C8H16N2O8S2 (P-1), P = 6 GPa | r²SCAN+D3(BJ) | longest center-to-vertex distance in the N coordination polyhedron: 1.033 Å | ΔV/V_0: -14.98 %
GaTlF6 (R-3) | TM (remark: doubtful) | hole conductivity effective mass (directional harmonic mean): 2.786 mₑ
MoW3S7Te (P3m1) | HSE06+D3(BJ) | formation energy: -0.89 eV atom⁻¹
Sc2SbBi (R-3m) | DFT (LDA) | density of states N(E) averaged over approximately E_F ± 0.2 eV: 0.203 states/eV per atom | average v_F: 6.231 10⁵ m/s
ZnCu2Al2S6 (P1) | DFT-r2SCAN | crystallographic density D_x: 3.362 g/cm^3 | avg. NN distance r_NN: 2.242 Å | lattice parameter along the a axis: 6.407 Å | b: 6.410 Å | lattice constant c: 7.083 Å | first-shell ⟨d⟩ at the S site: 2.275 Å
C6H8P2O4S (P21/m) | DFT (LDA) | CBM effective mass: 4.32 mₑ
TaNbCo4Mo2 (P-4m2), on the lattice of TaNbW4Mo2 | DFT-PBEsol | magnetic moment: 0.94 μ_B/atom
Rb2VCl2Br4 (I4/mmm), ++− spin pattern | DFT-HSE06 | largest on-site spin moment: 1.049 Bohr magnetons
Cs2RbKCd4P4 (C2/m), -1% (010) biaxial strain | DFT-r2SCAN | longest center-to-vertex distance in the Cd coordination polyhedron: 2.552 Å | ε_⊥ (normal to the (010) plane): 0.481 %
HfMnGaC (P-6m2), spins ferromagnetic | DFT-r2SCAN | magnetic moment: 0.57 μ_B/atom
Pt3SeS3Te2 (P3m1), P3m1 atomic arrangement with 17% mixed pairs | OFR2 (remark: doubtful: it includes the strain energy of another functional's geometry) | relative energy vs. the P3m1 ordering with 33% heteroatomic pairs: -0.456 meV atom⁻¹
monoclinic fergusonite lutetium niobate, cell parameters taken from DyNbO4 | DFT-HSE06 | computed E_gap: 5.30 eV
Mg2CdHgTe4 (I-4), -3% (001) biaxial strain | DFT-PBEsol | volume per atom: 33.1 Å3/atom
AsSeBr (P63mc) | PBEsol+D3 | formation energy: -0.48 eV atom⁻¹
Bi5P, sheet | DFT-PBEsol | avg. NN distance r_NN: 2.826 Å | separation of the outermost nuclei along the surface normal: 3.447 Å | lattice parameter along the a axis: 4.343 Å | b: 14.32 Å | average distance from the Bi site to its 3 nearest neighbors: 2.962 Å
Mo3Se4Te2 (Cm), P = 4.5 GPa | rev-vdW-DF2 | crystallographic density D_x: 7.693 g/cm^3 | avg. NN distance r_NN: 2.538 Å | average distance from the Mo site to its 6 nearest neighbors: 2.617 Å